Calculated properties

Within PBEsol, Ni₂Ge (space group P6₃/mmc) is found to have a heat of formation of -0.34 eV per atom. In experiments on Ni2Ge (Pnma), the formation enthalpy is -110.1 kJ/mol.

Within PBE, CsCl-type PdCa is found to have a heat of formation of -0.66 eV per atom.

WTeO₆ (space group P4/mmm) was studied in WC (remark: doubtful), where its DOS within ~0.2 eV of EF equals 0.134 states/eV per atom.

Within MACE-MPA-0 (machine-learned potential), Sr2AlNbO6 (space group P4/mmm) is found to have a cell volume per atom of 12.5 Å3/atom.